According to r2SCAN, the (110) facet of Rh2GeSb in Pmc2_1 (terminated by GeSb over Rh) has a tensile surface stress averaged over directions of 0.0 N/m.